Calculated properties

Ga3PSb2 (space group I-4m2) was studied in SevenNet-0 (machine-learned potential), where its min. optical phonon freq. at Γ (imag. as negative) equals 46.91 cm^-1.
Within GGA-PBEsol, TiHf2O6 (space group C222) is found to have a m_e* of 1.35 m0.